Computed values

| compound | symmetry | system | functional | ionization potential [eV] |
|---|---|---|---|---|
| AuSeO3(100) surface | P-1 | O termination above Se and O, from the bulk band edges | hybrid DFT (HSE06) | 6.29 |